Computed values

1. bare (110)-oriented GaAs substrate, etch step *AsH2 + *AsH → *As + AsH3(g) (AsH3 forming from AsH2 and a neighbouring AsH; once the site has reacted with 3 HF), 1.35 nm² cell: r²SCAN+rVV10 (remark: the reference surface relaxed to a lower form; the saddle covers only a later part of the step) As-H distance at the transition state (a bond that the reaction forms) 1.79 Å, scissile As–H bond length in the transition structure 1.88 Å, scissile As–Ga bond length in the transition structure 2.43 Å, lower limit of the transition-state imaginary vibrational frequency 859 cm^-1